Calculated properties

CaLa2Sc (P-3m1, no. 164) was studied in optB88-vdW, where its formation energy equals 0.09 eV per atom. Within PBE, Pb2NbZrO6 (P4/mmm) is found to have a formation energy of -2.22 eV per atom. CdIn2S4 (Fd-3m, no. 227) was studied in PET-MAD-S 1.6+D3(BJ) (machine-learned potential), where its formation energy equals -0.90 eV per atom. Cr6IrPd (P-6m2) was studied in r2SCAN (remark: doubtful: it includes the strain energy of another functional's geometry), where its formation energy equals 0.41 eV per atom. Within PBE, Ti2CN (Imm2, no. 44) is found to have a formation energy of -0.77 eV per atom. Within PBEsol, Li3GaN2 (I41/amd) is found to have a formation energy of -0.40 eV per atom. Within PBE+D3(BJ), LiBiCl4 (C2/m) is found to have a formation energy of -1.37 eV per atom. La3FeO6 (P3m1, no. 156) was studied in r2SCAN (remark: doubtful: it includes the strain energy of another functional's geometry), where its formation energy equals -3.04 eV per atom. Within r²SCAN+rVV10, Pb2Sb2Te5 (Cm, no. 8) (remark: doubtful: it includes the strain energy of another functional's geometry) is found to have a formation energy of -0.22 eV per atom. CoFeB (Ima2, no. 46) was studied in PBEsol, where its formation energy equals -0.35 eV per atom. Within PBEsol, Ba3Ti2SnO9 (Pmm2, no. 25) is found to have a formation energy of -2.95 eV per atom. Measurements on ZrN (Fm-3m) find a formation enthalpy of -87 kcal/mol (298 K). ZrN (P6_3/mmc, no. 194) was studied in PET-OMat-S (machine-learned potential), where its formation energy equals -1.67 eV per atom.